{"compound": "NiCeP", "space_group": "P6₃/mmc", "method": "r2SCAN", "energy of formation [eV/atom]": -1.27}
{"compound": "BaCaAlF7", "space_group": "P-421m", "method": "r2SCAN", "energy of formation [eV/atom]": -4.00}
{"compound": "L21 AlCoMn₂", "method": "r2SCAN", "energy of formation [eV/atom]": -0.32}
{"compound": "Ruddlesden-Popper ZrBa₂O₄", "space_group": "I4/mmm", "method": "r2SCAN", "energy of formation [eV/atom]": -3.38}